First-principles data

Randomly distributed substitutional Ru on Al sites in ruthenium aluminide (Pm-3m) (11.8 per 100 lattice sites, or 24% of the Al sites, begun with parallel moments) was studied in LDA on PBEsol geometries, where its average local moment magnitude equals 0.05 μ_B and its maximum absolute atomic magnetic moment equals 1.16 μ_B. A random distribution of interstitial oxygen in cobalt monosilicide (P213) (6.2 per 100 lattice sites, begun with parallel moments) was studied in LDA on PBEsol geometries, where its average local moment magnitude equals 0.00 μ_B and its maximum absolute atomic magnetic moment equals 0.25 μ_B. Within r2SCAN on PBEsol geometries, a random distribution of interstitial boron in cobalt (P63/mmc) (3.1 per 100 lattice sites, begun with parallel moments) (remark: this functional tends to overestimate metals' moments) is found to have an average local moment magnitude of 1.70 μ_B and a maximum absolute atomic magnetic moment of 1.85 μ_B. Vacancies created by randomly removing Cr atoms in trichromium silicide (Pm-3n) (6.2 per 100 lattice sites, or 8% of the Cr sites, begun with parallel moments) was studied in r2SCAN on PBEsol geometries (remark: from only one cell; some moments ended antiparallel, which may not be the lowest order; this functional tends to overestimate metals' moments), where its average local moment magnitude equals 0.47 μ_B and its maximum absolute atomic magnetic moment equals 1.86 μ_B. Randomly distributed substitutional Nb on Al sites in nickel monoaluminide (Pm-3m) (11.8 per 100 lattice sites, or 24% of the Al sites, begun with parallel moments) was studied in DFT (PBEsol), where its average local moment magnitude equals 0.00 μ_B and its maximum absolute atomic magnetic moment equals 0.08 μ_B. Vacancies created by randomly removing Ni atoms in trinickel aluminide (Pm-3m) (2.9 per 100 lattice sites, or 4% of the Ni sites, begun with parallel moments) was studied in DFT (PBEsol) (remark: any ferromagnetism of this host is weak, and may not be real), where its average local moment magnitude equals 0.15 μ_B and its maximum absolute atomic magnetic moment equals 0.25 μ_B. Anti-site disordering in titanium trialuminide (I4/mmm) (D022 structure, long-range order parameter 0.00, where 1 is ordered and 0 random, begun with parallel moments) was studied in DFT (PBEsol) (remark: a cell changed shape, which a film might not allow; relaxed without spin), where its average local moment magnitude equals 0.00 μ_B and its maximum absolute atomic magnetic moment equals 0.00 μ_B. Within LDA on PBEsol geometries, antisite disorder in OsAl (Pm-3m) (long-range order parameter 0.00, where 1 is ordered and 0 random, begun with parallel moments) (remark: the lattice partly rebuilt itself on relaxing; a cell changed shape, which a film might not allow; relaxed without spin) is found to have an average local moment magnitude of 0.00 μ_B and a maximum absolute atomic magnetic moment of 0.00 μ_B. Within r2SCAN on PBEsol geometries, randomly distributed substitutional Co on Si sites in dicobalt silicide (Pnma) (3.1 per 100 lattice sites, or 9% of the Si sites, begun with parallel moments) (remark: any ferromagnetism of this host is weak, and may not be real; this functional tends to overestimate metals' moments) is found to have an average local moment magnitude of 0.70 μ_B and a maximum absolute atomic magnetic moment of 2.04 μ_B.